According to DFT-r2SCAN, Na4CeTb3S8 [R-3m] has a μ_Ce (excl. Tb 4f moments) of 0.99 μB.